First-principles data

compound, symmetry, case, functional, remark, result
hybrid organosilica glass (SiCOH) with CH₂ substituted for one in four bridging oxygens (simulation cell Si₃₂C₁₆O₄₈H₃₂), -, "one NH3 molecule, in the limiting constriction of one cell, whose centre lies 1.67 Å from the nearest atom of the undistorted network, shortest contact 2.08 Å for H···O", rev-vdW-DF2 on r²SCAN+rVV10 geometries, not checked against measurements; the glass is a bond-switching model, "barrier to permeation (highest point of the easiest path through the glass, relative to the free gas) 0.12 eV; barrier to diffusion (highest point of the easiest path through the glass, relative to the lowest site) 0.53 eV"
the gas-phase dissociative ionization e⁻ + WH2F3 → WH2F2 + F⁺ + 2 e⁻, -, -, ωB97M-V//ωB97X-D3(BJ), not checked against measurements; a ground state's spin is unsure, thermochemical threshold energy at 0 K 22.13 eV
amorphous HfO₂ surface with OH at an areal density of 6.7 nm⁻², -, "surface Hf atom (bonded to 6 O, and to N of the adsorbate; 3.2 Å below the adsorbate-free surface's top heavy atom) beside intact adsorbed SiMe2(NMe2)2, adsorbed at a surface density of 0.84 × 10¹⁴ per cm²", r²SCAN ΔSCF on r²SCAN+rVV10 geometries, "its lab check passed, but had no case like this; one small patch, and a learned potential made the glass; its calibration, in a metal, may not carry over; less sure for a transition metal in a compound", "core-level Hf 4f7/2 binding energy (from the vacuum level of the adsorbate-free surface, calibrated to one measured line) 20.80 eV"
diamond-cubic Ge, Fd-3m, "Si–F complex (Si_Ge–Fᵢ), at the measured lattice, charge +1, atom: Si with 1 F at 1.69 Å and 3 Ge at 2.38 Å, part of the defect", PBEsol ΔSCF on r²SCAN geometries, such values missed their lab check; one k-point can split like atoms by about 0.3 eV; the frozen core may make Si's shifts 10 to 20% too large, core-level Si 2p binding-energy shift (relative to Si on Ge's site at charge 0) 1.09 eV
dissociation of MoOBr₄ into MoBr₄ and O in the gas phase, -, -, r²SCAN-D4//ωB97X-D3(BJ), not checked against measurements, bond dissociation energy at 0 K 4.87 eV
wurtzite AlN carrying Be on the cation sublattice at 4.17% site occupancy and O on the anion sublattice at 4.17% site occupancy, -, "zero stress, one Al₄₆Be₂N₄₆O₂ special quasirandom structure (SQS), single-domain", r²SCAN+rVV10, -, clamped-ion piezoelectric constant e33 -0.43 C/m²; internal-strain part of the piezoelectric constant e33 1.96 C/m²; clamped-ion elastic constant C33 473 GPa
non-crystalline In-Zn oxide of metal composition In:Zn = 1:1, -, "H atom (of a hydroxyl; nearest O at 0.999 and 1.58 Å; its O has Zn at 1.98 Å (which has 5 O), In at 2.24 Å (5 O)) at interstitial H (charge -1; as a hydroxyl; nearest metals Zn at 2.4 Å, Zn at 2.4 Å, Zn at 2.5 Å, In at 2.7 Å and In at 3.0 Å)", r2SCAN, "such values missed their lab check, which had only other elements; a learned potential made the glass; it may ionize in a larger cell; metals trap two of the electrons, and in HSE06 such forms are almost never as stable as charge +1", quadrupole coupling C_Q of ²H 0.191 MHz; field-gradient asymmetry η 0.09
amorphous silicon oxycarbide with 9% C and no H (modelled as Si42C10O64), -, "reaction Si-O + H2O → Si-OH + H-O of one molecule with one Si-O bond, at one 1.67 Å bond picked for a low transition state, with the attacked Si bonded to 4 O, and the leaving O to 2 Si at an angle of 133° to the bond", r²SCAN+rVV10, "barely checked against measurements; the glass is a bond-switching model; probably about 0.2 eV too low, to judge by coupled cluster on molecules", transition-state energy (relative to the free gas and the empty glass) -0.16 eV
clean Mo(110), -, "reaction Mo(NMe2)4 → C8H23MoN4* + H* (by C-H scission; Mo(NMe2)4 = tetrakis(dimethylamido)molybdenum) at a full inhibitor layer of butanethiol (bound by BuSH → C4H9S* + ½ H2; 5.9 per nm²), surface cell area 1.54 nm²", r²SCAN+rVV10, "not checked against measurements; a structure isn't fully relaxed; from a constrained structure, not a true saddle; its electronic state is in doubt; the inhibitors move aside, over an unknown barrier", "transition-state energy (relative to the separated reactants) 6.23 eV; activation barrier (from the adsorbed state) 6.68 eV; shift of the transition-state energy by the inhibitor (inhibited less uninhibited surface, each at its best site) 10.18 eV"
addition channel of the gas-phase MoOF₄ + NH₃ reaction leading to Mo(NH₂)(OH)F₄, -, -, ωB97X-D3(BJ), -, "H-N distance (broken bond, in the product) 3.70 Å; H-N Mayer bond order (broken bond, in the product) 0.00; Mo-N distance (new bond in the product) 1.91 Å; Mo-N Mayer bond order (new bond in the product) 1.34; H-O distance (new bond in the product) 0.97 Å; H-O Mayer bond order (new bond in the product) 0.92"
the gas-phase ion-pair formation e⁻ + ZnCl(OMe) → Zn(OMe)⁺ + Cl⁻ + e⁻, -, -, B2GP-PLYP-D3(BJ)//ωB97X-D3(BJ), not checked against measurements, thermochemical threshold energy at 0 K 9.24 eV
"loss of one F atom from adsorbed BHF to the Ir(111) surface, leaving BH* and F*", -, -, optB88-vdW//rev-vdW-DF2, not checked against measurements, reaction energy (each species adsorbed separately) 0.57 eV
the reaction Mo(C6H6)2(g) + 2 SiCl4(g) + 4 H2(g) → MoSi2(s) + 2 C6H6(g) + 8 HCl(g), -, -, ωB97M-V with measured sublimation enthalpies and rev-vdW-DF2's formation energy of the solid, this method missed its lab check, reaction enthalpy at 298 K 2.54 eV
B1 MgO, -, "Na on the Mg site, -1 charge state, 1 × 10²⁰ defects per cm³, excluding phonon scattering by free carriers", HSE06 (partly with r²SCAN force constants) + T-matrix and Boltzmann transport, the same calculation in r2SCAN missed its lab check on dopants that give free carriers; the defect's scattering is probably a little low, lattice thermal conductivity at 300 K (free paths limited by boundaries to 20 nm) 18.5 W/(m K); lattice thermal conductivity at 300 K (free paths limited by boundaries to 100 nm) 30.6 W/(m K); lattice thermal conductivity at 300 K (free paths limited by boundaries to 1000 nm) 42.0 W/(m K)
β-ZrF₄(-111) surface, -, "reaction Zr(acac)* + F* + Sn(acac)2(g) → Zr(acac)2* + SnF(acac)(g) at a top Zr atom (originally bonded to 6 F), 1.80 nm² supercell", ωB97M-V//r²SCAN+rVV10, not checked against measurements, reaction energy of the ligand's uptake -0.16 eV
β-Si3N4(0001) with 6.0 NH2 and 6.0 NH per nm², -, "etch step (*N)2(*NH)Si(NH2) + HF(g) → (*N)2(*NH)SiF + NH3(g) (HF replacing NH2), 1.50 nm² cell", r²SCAN+rVV10, this method missed its lab check on barriers, activation barrier (from the adsorbed state) 0.98 eV; transition-state energy (relative to the separated reactants) 0.19 eV; reverse barrier (from the adsorbed products) 1.54 eV
gaseous ReBr3⁻, -, "sextet, anion of: rhenium tribromide", ωB97X-D3(BJ), -, harmonic wavenumber (mode 2 of 6 in ascending order) 15 cm-1; harmonic wavenumber (mode 3 of 6 in ascending order) 49 cm-1; harmonic wavenumber (mode 4 of 6 in ascending order) 193 cm-1; harmonic wavenumber (mode 5 of 6 in ascending order) 206 cm-1; harmonic wavenumber (mode 6 of 6 in ascending order) 213 cm-1
O vacancy (V_O) in an MIM stack of amorphous HfO₂ with W(110) electrodes, -, "site in the amorphous HfO₂ film with 2 Hf bonds, 9.6 Å from the electrode's outermost plane at interface 1, 8.8×10¹³ cm⁻²", r2SCAN, one site in one model; only metastable here; another charge is nearly as low, "charge state at the electrode's Fermi level 0.00 e; number of Bader electrons that the electrode gains from the defect 0.01; shortest distance across the vacancy, Hf-Hf 3.26 Å"
gas-phase dissociation Mg(OH)(OtBu) → Mg(OtBu) + OH, -, -, ωB97M-V//ωB97X-D3(BJ), not checked against measurements, bond dissociation energy at 0 K 4.68 eV
low-density amorphous structure of InGaZnO₄ at 5.24 grams per cubic centimetre, -, "O atom (neighbours Ga at 1.80 Å (which has 4 O), Ga at 1.94 Å (5 O), Zn at 1.99 Å (3 O); 3.05 Å from the defect) at interstitial H (charge -1; as H on metal; nearest metals Zn at 1.7 Å, Zn at 1.8 Å, Zn at 3.5 Å, Ga at 3.6 Å and In at 3.7 Å)", r2SCAN, "not checked against measurements; a learned potential made the glass; usually not the lowest form at this charge; includes a lasting rearrangement of the glass; without the cell's charged background, about 0.2 eV higher per unit of positive charge; with the core hole its sign may differ", initial-state O 1s binding-energy shift (relative to its element's mean in the defect-free film) -0.40 eV; initial-state O 1s binding-energy shift (relative to the same atom without the defect) -0.45 eV
wurtzite GaN carrying Be on the cation sublattice at 2.08% site occupancy and O on the anion sublattice at 2.08% site occupancy, -, "zero stress, one Ga₄₇BeN₄₇O special quasirandom structure (SQS), single-domain", LDA, not checked against measurements, "piezoelectric constant e33 0.84 C/m²; piezoelectric constant e31 -0.40 C/m²; piezoelectric constant e15 -0.27 C/m²; piezoelectric constant e31,f of a clamped film -0.60 C/m²"
gas-phase reaction BiH2(NMe2) → BiH2 + NMe2, -, -, PBE0-D3(BJ), not checked against measurements, bond dissociation enthalpy at 298 K 155.9 kJ/mol; reaction entropy at 298 K and 1 bar 168 J/(mol K)
aqueous [Pb(C2H2N3)(H2O)3]⁺, -, "distorted seesaw, singlet, ligand bound by 1 ring N; ligand, in any protonation state: 1,2,4-triazole", ωB97M-V/SMD//B3LYP-D4 with no outer waters, -, HOMO energy -9.641 eV; LUMO energy (may be a diffuse state) 0.494 eV; continuum solvation energy -373.6 kJ/mol; dipole moment (about the center of mass) 11.05 D
gas-phase dissociative ionization e⁻ + GaCpCl2 → GaCpCl + Cl⁺ + 2 e⁻, -, -, PBE0-D3(BJ)//ωB97X-D3(BJ), not checked against measurements, thermochemical threshold energy at 0 K 17.06 eV
"electron-induced breakup of a free V(O)H₂ molecule into structurally rearranged VH₂⁺, a neutral oxygen atom and 2 outgoing electrons", -, -, ωB97M-V//ωB97X-D3(BJ), "not checked against measurements; unsure, as CCSD(T) disagrees", thermochemical threshold energy at 0 K 12.80 eV
a shorted capacitor of polar (Pca21) Hf0.5Zr0.5O2 (001) between RuAl(110) electrodes, -, "8 cation planes thick, ordered alloy, CsCl-type RuAl strained to fit the film, abrupt single-domain model, polarization counted from cubic fluorite, at the interface that the polarization points away from", r²SCAN+rVV10, not checked against measurements, areal density of contacts from the film's Zr to the electrode's Al 2.5 per nm²; shortest length of contacts from the film's Zr to the electrode's Al 2.96 Å; mean length of contacts from the film's Zr to the electrode's Al 2.98 Å; areal density of contacts from the film's Hf to the electrode's Al 5.0 per nm²; shortest length of contacts from the film's Hf to the electrode's Al 3.08 Å; mean length of contacts from the film's Hf to the electrode's Al 3.23 Å
α-Ga₂O₃, -, Li interstitial, r²SCAN with HSE06 band edges + a hydrogenic model with r²SCAN's band mass, a lower state may be missing; the host's gap may be too narrow, transition level above valence band (+1/0) 4.62 eV; transition level below conduction band (+1/0) 0.02 eV
SiCl₂ on the Si-terminated IrSi(011) surface (axes b < a < c), -, -, detailed balance with unit sticking on rev-vdW-DF2, "this method missed its lab check on binding energies; some starts fell apart, so it may be short-lived", log10 of the desorption rate constant in s⁻¹ (200 °C) -14.2; log10 of the desorption rate constant in s⁻¹ (300 °C) -8.7; log10 of the desorption rate constant in s⁻¹ (400 °C) -5.0
amorphous indium gallium zinc oxide with an atomic ratio of In:Ga:Zn = 3:1:2, -, "O atom (of a hydroxyl; neighbours Zn at 2.07 Å (which has 4 O), In at 2.12 Å (5 O); H at 0.981 Å; 0.98 Å from the defect) at interstitial H (charge +1; as a hydroxyl; nearest metals Zn at 2.4 Å, In at 2.7 Å, In at 2.7 Å, In at 2.7 Å and Ga at 3.4 Å)", r2SCAN, such values missed their lab check; a learned potential made the glass, quadrupole coupling C_Q of ¹⁷O 6.22 MHz; field-gradient asymmetry η 0.74
polar dissociation of an isolated MoCl₂Br₂ molecule to MoCl₂Br⁺ and Br⁻ by electron impact, -, -, B2GP-PLYP-D3(BJ)//ωB97X-D3(BJ), not checked against measurements, thermochemical threshold energy at 0 K 8.47 eV
an intermediate of the gas-phase reaction Zr(N(CH3)2)4 + cyclo[OSiH2OSiH2] → Zr(OSiH2OSiH2N(CH3)2)(N(CH3)2)3, -, "singlet, with both the old and the new bonds; second reactant: a molecular model of a siloxane ring of two Si; surface modeled: silica", ωB97X-D3(BJ), -, entropy at 298 K and 1 bar relative to the separated reactants -195.4 J/(mol K); total Hirshfeld charge on the first reactant's atoms 0.19 e
gaseous GeMe2(OH)2, -, name: dihydroxydimethylgermane, ωB97M-V//ωB97X-D3(BJ), not checked against measurements, vertical ionization energy 10.47 eV; adiabatic ionization energy 9.56 eV